Computed values

- the aqueous cleavage of the Hf-O bond of Hf(OH)3-OZr(OH)3 (a cluster model of doped or mixed HfO2) by HF2⁻, 3 further explicit waters, etchant at 1 mol/L, an alternative to the lowest path found, a path on which the metal first binds the new group: LC-ωPBE-D3(BJ)/SMD//B3LYP-D4 (remark: this method missed its lab check; the metal has fewer neighbors than in many solids, so may react far more easily than its film; the metal may hold too few waters; ωB97M-V's barriers on metals are below measured ones; forms with a further bridge, which can be much lower, were left out) maximum Gibbs energy rise from the reactants or any minimum to a later transition state at 25 °C 62.9 kJ mol⁻¹
- amorphous SiO$_{2}$ with 4.1 OH groups per square nanometer, reaction O-H* + O-AlCl2* → (O)2AlCl* + HCl (later ligand exchange; following O-H* + AlCl3 → O-AlCl2* + HCl; the grafted Al is bonded to one O and one OH of the surface), A = 1.45 nm² per surface cell: transition-state theory on r²SCAN+rVV10 (remark: this method missed its lab check on barriers; one patch of a glass that a learned potential made; the products lie above the transition state) log10 of the rate constant in s⁻¹ at 100 °C -3.9, log10 of the rate constant in s⁻¹ at 200 °C -0.3, log10 of the rate constant in s⁻¹ at 300 °C 2.1, log10 of the rate constant in s⁻¹ at 400 °C 3.8
- clean (0001) facet of Ru, reaction HfCp(NMe2)3 → Hf(C5H5)(NMe2)2* + NMe2* (HfCp(NMe2)3 = (cyclopentadienyl)tris(dimethylamido)hafnium) at a full inhibitor layer of pivalic acid (bound by tBuCOOH → C5H9O2* + ½ H2; 3.8 per nm²), less one molecule per cell,, 1.57 nm² supercell, gas pressure 10 Pa: transition-state theory on r²SCAN+rVV10 (remark: not checked against measurements; the inhibitors move aside, over an unknown barrier; the product can fall back, so it assumes a further step that takes 1 s; with estimated vibrations) log10 of the net turnover frequency in s⁻¹ at 150 °C, neglecting competing reactions -22.0, log10 of the net turnover frequency in s⁻¹ at 250 °C, neglecting competing reactions -21.7, log10 of the net turnover frequency in s⁻¹ at 350 °C, neglecting competing reactions -21.5
- interstitial oxygen in amorphous indium gallium zinc oxide (In:Ga:Zn = 1:1:2), site that forms a peroxide in charge state 0, with one O bonded to Zn at 1.96 Å and In at 2.16 Å and the other to Zn at 2.00 and 2.25 Å: DD-PBE0 (remark: a learned potential made the glass; not checked against measurements, and a related check on crystals missed; one site in one model) E$_{CBM}$ - E(−2/0) 1.26 eV, E(−2/0) - E$_{VBM}$ 2.28 eV
- Σ3 (111)[1-10] symmetric tilt grain boundary in bcc W, loaded normal to the GB at 0 K, lateral dimensions fixed, 30-site bicrystal, minimum width 4.5 Å, GB spacing 14 Å, 450 eV cutoff, strain relative to the clean bicrystal length, tension positive: r2SCAN meta-GGA (remark: not fully relaxed) normal component of stress at 24% extension 29.9 GPa
- the gas-phase dissociation RuCl(CO)4 → RuCl(CO)3 + CO: PBE0-D3(BJ)//ωB97X-D3(BJ) (remark: not checked against measurements) D_0 1.14 eV
- gas-phase reaction HfCp2Cl2 + C6H5OH → Hf(OC6H5)CpCl2 + CpH, second reactant: a molecular model of a phenolic hydroxyl; surface modeled: an oxidised carbon mask, or a resist: PBE0-D3(BJ)//ωB97X-D3(BJ) (remark: not checked against measurements; part of the path wasn't followed, so the barrier may be higher) ΔH‡(298 K) relative to separated reactants on the singlet surface 60.3 kJ mol⁻¹
- the gas-phase dissociative electron attachment e⁻ + GeH2I → GeHI⁻ + H: ωB97M-V//ωB97X-D3(BJ) (remark: not checked against measurements) thermodynamic energy threshold E$_{thr}$ at 0 K 0.37 eV
- zinc-blende GeSi (F-43m), Ir on Si's site: r²SCAN with HSE06 band edges ZPL of the conduction-band-to-defect transition (initial charge state +1) 0.63 eV
- alpha-aluminium oxide (R-3c, no. 167), nearest-neighbor H$_{\mathrm{i}}$–C$_{\mathrm{O}}$ pair, charge +1, C1 symmetry, local vibrational mode: the 3rd highest of 3, a bend or wag of H across its bond to C: r2SCAN meta-GGA harmonic vibrational frequency shift on substituting ¹³C for the defect's ¹²C -2.1 1/cm, change in harmonic vibrational frequency on ¹⁸O labelling of one ¹⁶O lying 1.71 Å from the C of the defect -2.6 1/cm
- polar orthorhombic (Pca21) ZrO$_{2}$ with Ca on 3.12% of the cation sites and compensating vacancies on 1.56% of the O sites, (001) film, in-plane biaxial strain +2%, a single quasi-random Zr$_{31}$CaO$_{63}$ configuration: DFT-LDA (remark: not checked against measurements) mean strain-clamped static permittivity, electronic plus ionic 26.7, ε$_{⊥}$ (static, normal to the film plane, fixed strain) 27.9, orientationally averaged ε$_{∞}$ 5.42, ε$_{aa}$(0) at fixed strain, a being the long axis 22.6, constant-strain static dielectric constant, b-axis component 29.4, static dielectric constant parallel to the polarization axis c at constant strain 27.9
- BHCl2 adsorbed on Rh(111): optB88-vdW//rev-vdW-DF2 (remark: the same calculation in rev-vdW-DF2 missed its lab check on binding energies) Gibbs free energy change on adsorption (harmonic) at 200 °C and 10 Pa -0.39 eV, Gibbs free energy change on adsorption (harmonic) at 300 °C and 10 Pa -0.14 eV, Gibbs free energy change on adsorption (harmonic) at 400 °C and 10 Pa 0.12 eV
- oxygen vacancy with 2 incorporated hydrogen atoms near the interface of amorphous SiO$_{2}$ on amorphous InGaZnO$_{4}$, z = 3.3 Å into amorphous InGaZnO$_{4}$, with z = 0 at interface 1: HSE06 hybrid DFT (remark: one site in one model; includes a wider rearrangement of the stack; a lower structure may be missing; the passivant doesn't stay bonded at the defect; an unsure charge correction; not checked against measurements) passivation energy gain relative to 2 free H atoms (positive = bound), for the Fermi level at E$_{V}$ in a-InGaZnO$_{4}$ 10.44 eV, E$_{bind}$(2 H) referenced to free atoms, positive for binding, at E$_{F}$ = midgap of a-InGaZnO$_{4}$ 7.82 eV, total energy gain from adding 2 free H atoms, with the Fermi level at the bottom of the conduction band of amorphous InGaZnO$_{4}$ 5.19 eV
- the gas-phase dissociation CHF=CF → C2HF + F, parent molecule: 1,2-difluorovinyl radical: B2GP-PLYP-D3(BJ)//ωB97X-D3(BJ) (remark: not checked against measurements) D_0 2.27 eV
- an O vacancy near the interface of amorphous HfO2 on amorphous Al2O3, 0.3 Å into the amorphous Al2O3 from interface 2, at a site bonded to 1 Al + 2 Hf: r2SCAN meta-GGA (remark: one site in one model; the glass itself may hold the carrier; the defect moves or rebonds away from this site; not converged with the cell's size; a lower structure may be missing; the same calculation in HSE06 missed its lab check) +2/0 trap level above the valence band edge of amorphous HfO$_{2}$ 3.99 eV
- uncovered (111) face of iridium, C atom (in CH3; bonded to 3 H, and to Ir of the surface) of the adsorbed product of the step Pt(MeCp)Me3 → Pt(MeCp)Me2* + Me*, at a coverage of 0.98/nm²: r²SCAN on r²SCAN+rVV10 geometries (remark: the product may have lower forms) Bader effective charge of carbon in the ground state -0.15 e, Bader charge on core-ionised C, counting the hole's positive charge -1.10 e, Bader electrons gained by the adsorbate upon core-hole creation (overestimates the charge transfer) 0.80
- gas-phase reaction Ge(NMe2)4 + H2S → Ge(NMe2)3(SH) + HNMe2: transition-state theory on ωB97M(2)//PBE0-D3(BJ) (remark: not checked against measurements; the barrier from the reactants' complex may be much higher) log10(k′/s⁻¹), with k′ the pseudo-first-order rate constant at 100 Pa co-reactant and 200 °C -5.4, log10(k′/s⁻¹), with k′ the pseudo-first-order rate constant at 100 Pa co-reactant and 300 °C -4.1, log10(k′/s⁻¹), with k′ the pseudo-first-order rate constant at 100 Pa co-reactant and 400 °C -3.1
- Ti$_{3}$O (P312, no. 149), r2SCAN lattice parameters and atomic positions: DFT (PBEsol) Fermi velocity averaged over the Fermi surface 1.70 ×10⁵ m/s
- amorphous HfO$_{2}$ surface bearing 6.7 OH groups per nm², reaction Hf(MeCp)2Me2 → Hf(MeCp)2Me* + Me* (Hf(MeCp)2Me2 = dimethylbis(methylcyclopentadienyl)hafnium), A = 1.19 nm² per cell: rev-vdW-DF2//r²SCAN+rVV10 (remark: not checked against measurements; one patch of a glass that a learned potential made; other bonds change too) adsorbed-product state energy with respect to the isolated reactants (with annealing of the surface) -0.75 eV
- AlN (aluminium nitride), nearest-neighbor Vac$_{\mathrm{Al}}$–Ge$_{\mathrm{Al}}$ pair, in the lowest-energy configuration along its migration path: HSE06 hybrid DFT (remark: a rival form or path lies close; not checked against measurements) V$_{rel}$ (q = -2, E$_{F}$ = VBM) 5.9 Å³, relaxation volume (charge state -2, electron reservoir at the CBM) -8.1 Å³
- HfSiO4 (I41/amd), Al on Si's site, charge 0, spin 1/2, about Cs symmetry, nucleus: Si with 4 O at 1.62 to 1.63 Å, 3.29 Å from the atom with the most spin: r²SCAN on HSE06 geometries (remark: a lower, rearranged state exists) N↑ − N↓ in the atom's Voronoi cell -0.001 electrons
- gaseous MoOCl(OtBu)⁻, doublet, anion of: (tert-butoxo)chlorooxomolybdenum: ωB97X-D3(BJ) Hirshfeld ρ$_{s}$(Cl) 0.06, net spin population on the t-butoxy moiety from Hirshfeld partitioning 0.05
- aqueous cleavage of the Si-N bond of Si(NH2)3-N(SiH3)2 (a cluster model of silicon nitride) by water (helped by NH4⁺), associative alternative to the lowest reaction path identified, at 1 M etchant with 3 more explicit waters: LC-ωPBE-D3(BJ)/SMD//B3LYP-D4 (remark: this method missed its lab check; ωB97M-V's Si-N barriers are far below those from measured etch rates) maximum Gibbs energy rise from the reactants or any minimum to a later transition state at 25 °C 92.3 kJ mol⁻¹
- amorphous mixed oxide of indium, gallium and zinc in the atomic proportions 4:1:1, O atom (bonded to 2 In and 1 Zn at 1.96 to 2.12 Å), quenched, defect-free, sample ID 2: HSE06 on r²SCAN geometries (remark: such values missed their lab check; a learned potential made the glass) C_Q (e²qQ/h) of ¹⁷O 6.11 MHz